Simulation summary

Ni3Sb in P63/mmc, +1% biaxial strain in the (0001) plane by PBEsol → minimum optical phonon frequency ω_min at the Γ point (imaginary modes negative) 98.13 cm-1